Simulation summary

crystal, symmetry, case, method, remark, highest phonon wavenumber at q = 0 (without LO–TO splitting) [cm^-1]
Ga3Au4Sb3, "P3m1, no. 156", -, PET-OMAD-S (machine-learned potential), without LO-TO splitting, 165
PuIr3B2, P6/mmm, +2.4% biaxial strain in the (0001) plane, DFT (LDA), without LO-TO splitting, 654
CdPbSn2S4, "Cmmm, no. 65", -, vdW-DF-cx, without LO-TO splitting, 244
ordered Cd0.2Zn0.8S0.2Se0.8, "I-4m2, no. 119", -, DFT-PBEsol, without LO-TO splitting, 292
AmI2, "P2_1/c, no. 14", -, DFT-PBEsol, without LO-TO splitting, 116
Zr2Sn, Pnma, -, PET-MAD-S 1.6 (machine-learned potential), without LO-TO splitting, 211
MgSr2BaP2O, "I4mm, no. 107", -, MACE-MPA-0 (machine-learned potential), without LO-TO splitting, 318
ZrTiPd2, P4/mmm, -, SevenNet-0 (machine-learned potential), without LO-TO splitting, 157
Mo3V, "Fm-3m, no. 225", -, SevenNet-0 (machine-learned potential), without LO-TO splitting, 139
Al2RuB2, "P4/mbm, no. 127", -, SevenNet-0 (machine-learned potential), without LO-TO splitting, 874
Sn7Au2Ca, "I4/mmm, no. 139", -, MACE-MPA-0 (machine-learned potential), without LO-TO splitting, 138
Rh5Hf, "Cmmm, no. 65", -, PET-OMAD-S (machine-learned potential), without LO-TO splitting, 215
ordered Mg0.25Cd0.25Hg0.5S, "Pmm2, no. 25", -, PET-OMAD-S (machine-learned potential), without LO-TO splitting, 342
CsNaMg2P2, P4mm, -, DFT-PBEsol, without LO-TO splitting, 346
Ge7C3, Cm, -, PET-OMAD-S (machine-learned potential), without LO-TO splitting, 869
Ag5LaSe4, "C2/m, no. 12", -, PET-OMAD-S (machine-learned potential), without LO-TO splitting, 175
ordered BaIr2In1.5Ga0.5, "P-4m2, no. 115", -, PET-OMat-S (machine-learned potential), without LO-TO splitting, 184
CuAgS, "Cmcm, no. 63", ε_biax = -2% in the (001) plane, SevenNet-0 (machine-learned potential), without LO-TO splitting, 293
ordered Mg0.25Cd0.5Hg0.25Te, "P3m1, no. 156", -, PET-OMat-S (machine-learned potential), without LO-TO splitting, 243
Pt3Pd3W2, "C222, no. 21", -, hybrid DFT (HSE06), without LO-TO splitting, 236
YMg4La3, "P4/mmm, no. 123", -, DFT (r2SCAN), without LO-TO splitting, 212
C8H6O4, "P-1, no. 2", under 2 GPa pressure, HSE06+D3(BJ), without LO-TO splitting, 3298
ordered CdSe0.125Te0.875, "Pmm2, no. 25", -, MACE-MPA-0 (machine-learned potential), without LO-TO splitting, 163
GaCu2Zr, "P6_3/mmc, no. 194", -, PET-MAD-S 1.6 (machine-learned potential), without LO-TO splitting, 231